Pb<sub>5</sub>CuSe<sub>4</sub>O<sub>12</sub>Cl<sub>4</sub> (C2/c)
functional: r2SCAN
selenium 4p occupation number per atom: 2.1
centroid of the occupied Se 4p PDOS (E<sub>VBM</sub> = 0): -5.35 eV
chlorine 3p occupation number per atom: 5.6
centroid of the occupied Cl 3p PDOS (E<sub>VBM</sub> = 0): -1.87 eV
oxygen 2p occupation number per atom: 4.9
centroid of the occupied O 2p PDOS (E<sub>VBM</sub> = 0): -3.38 eV

CoSnS<sub>2</sub>O<sub>8</sub> (P-1)
functional: r2SCAN+U
sulfur 3p occupation number per atom: 1.2
centroid of the occupied S 3p PDOS (E<sub>VBM</sub> = 0): -7.02 eV
oxygen 2p occupation number per atom: 4.9
centroid of the occupied O 2p PDOS (E<sub>VBM</sub> = 0): -3.82 eV

SnZn<sub>7</sub>La<sub>2</sub> (P-4m2)
functional: r2SCAN
lanthanum 5d occupation number per atom: 2.8
barycentre of the filled part of the La 5d band referenced to the Fermi energy: -1.86 eV
lanthanum 4f occupation number per atom: 0.2
barycentre of the filled part of the La 4f band referenced to the Fermi energy: -1.42 eV
zinc 3d occupation number per atom: 10
barycentre of the filled part of the Zn 3d band referenced to the Fermi energy: -7.34 eV

NbVAu (P-1)
functional: r2SCAN
niobium 4d occupation number per atom: 4.4
barycentre of the filled part of the Nb 4d band referenced to the Fermi energy: -2.04 eV
vanadium 3d occupation number per atom: 3.9
barycentre of the filled part of the V 3d band referenced to the Fermi energy: -1.44 eV
gold 5d occupation number per atom: 9.6
barycentre of the filled part of the Au 5d band referenced to the Fermi energy: -5.28 eV

Ca2ScIn3 (Cmmm)
functional: r2SCAN
scandium 3d occupation number per atom: 1.8
barycentre of the filled part of the Sc 3d band referenced to the Fermi energy: -1.62 eV
indium 5s occupation number per atom: 1.4
barycentre of the filled part of the In 5s band referenced to the Fermi energy: -5.55 eV
indium 5p occupation number per atom: 2.6
barycentre of the filled part of the In 5p band referenced to the Fermi energy: -2.00 eV

Ir<sub>4</sub>Y<sub>5</sub>Si<sub>10</sub> (P4/mbm)
functional: r2SCAN
yttrium 4d occupation number per atom: 2.2
barycentre of the filled part of the Y 4d band referenced to the Fermi energy: -2.98 eV
iridium 5d occupation number per atom: 8.1
barycentre of the filled part of the Ir 5d band referenced to the Fermi energy: -3.57 eV
silicon 3p occupation number per atom: 2.8
barycentre of the filled part of the Si 3p band referenced to the Fermi energy: -3.51 eV

MnMg<sub>2</sub>YH<sub>8</sub> (P-3m1)
functional: r2SCAN
yttrium 4d occupation number per atom: 1.9
centroid of the occupied Y 4d PDOS (E<sub>VBM</sub> = 0): -3.77 eV
manganese 3d occupation number per atom: 6.5
centroid of the occupied Mn 3d PDOS (E<sub>VBM</sub> = 0): -1.03 eV
hydrogen 1s occupation number per atom: 1.3
centroid of the occupied H 1s PDOS (E<sub>VBM</sub> = 0): -4.45 eV

C<sub>6</sub>H<sub>12</sub>CoN<sub>8</sub>O<sub>8</sub> (P-1)
functional: r2SCAN+rVV10
nitrogen 2p occupation number per atom: 2.9
centroid of the occupied N 2p PDOS (E<sub>VBM</sub> = 0): -5.28 eV
hydrogen 1s occupation number per atom: 0.4
centroid of the occupied H 1s PDOS (E<sub>VBM</sub> = 0): -7.48 eV

URa<sub>2</sub>O<sub>3</sub>N (Immm)
functional: r2SCAN
uranium 6d occupation number per atom: 1.8
centroid of the occupied U 6d PDOS (E<sub>VBM</sub> = 0): -4.28 eV
uranium 5f occupation number per atom: 2.8
centroid of the occupied U 5f PDOS (E<sub>VBM</sub> = 0): -1.74 eV
oxygen 2p occupation number per atom: 5.0
centroid of the occupied O 2p PDOS (E<sub>VBM</sub> = 0): -3.70 eV

InZn<sub>5</sub>Y<sub>6</sub> (Immm)
functional: r2SCAN
indium 5p occupation number per atom: 2.8
barycentre of the filled part of the In 5p band referenced to the Fermi energy: -1.88 eV

CoCO<sub>3</sub> (Pnma)
functional: r2SCAN+U
cobalt 3d occupation number per atom: 7.2
centroid of the occupied Co 3d PDOS (E<sub>VBM</sub> = 0): -2.41 eV
carbon 2p occupation number per atom: 1.4
centroid of the occupied C 2p PDOS (E<sub>VBM</sub> = 0): -6.87 eV
oxygen 2p occupation number per atom: 4.9
centroid of the occupied O 2p PDOS (E<sub>VBM</sub> = 0): -4.02 eV

ZrMg<sub>2</sub>N<sub>2</sub> (P-3m1)
functional: r2SCAN+rVV10
zirconium 4d occupation number per atom: 2.3
barycentre of the filled part of the Zr 4d band referenced to the Fermi energy: -4.93 eV
nitrogen 2p occupation number per atom: 4.5
barycentre of the filled part of the N 2p band referenced to the Fermi energy: -4.58 eV